formula & space group & system & functional & remark & result \\
\hline
trirutile-type Ta$_2$NiO$_6$ & - & Zn replacing Ta, site fraction 1/8 & LDA+U & - & total magnetic moment per cell 5.013 μ_B; max. atomic spin moment m$_s$ 1.595 μ_B \\
ordered Cd$_{0.4}$Zn$_{0.6}$O & Imm2, no. 44 & Ag replacing Cd, site fraction 1/6 & r2SCAN & - & total magnetic moment per cell 1 μ_B; max. atomic spin moment m$_s$ 0.312 μ_B \\
Pd$_7$Rh & Fm-3m, no. 225 & Cu replacing Rh, site fraction 1/4 & HSE06 & doubtful & total magnetic moment per cell 17.96 μ_B \\
TiCrAgS$_4$ & P2/m, no. 10 & Ni replacing Cr, site fraction 1/4 & r2SCAN & - & total magnetic moment per cell 10 μ_B; max. atomic spin moment m$_s$ 2.805 μ_B \\
monazite-type CaSeO4 & P21/c & N substituting for O (site 4 of 4), 1 in 16 & r²SCAN+D3(BJ) & - & total magnetic moment per cell 1 μ_B; max. atomic spin moment m$_s$ 0.620 μ_B \\
gittinsite (ZrCaSi$_2$O$_7$) & - & Sb replacing Si, site fraction 1/6 & PBEsol & - & total magnetic moment per cell 1 μ_B; max. atomic spin moment m$_s$ 0.220 μ_B \\
Na2CdSnBr6 & R3 & neutral Br vacancy (site 2 of 2), 30-atom cell & r2SCAN & - & total magnetic moment per cell 1 μ_B; max. atomic spin moment m$_s$ 0.337 μ_B \\
CrSrF$_5$ & C2/c, no. 15 & neutral F monovacancy (site 1 of 3), 28 atoms/cell & r²SCAN+rVV10 & - & total magnetic moment per cell 13 μ_B; max. atomic spin moment m$_s$ 2.762 μ_B \\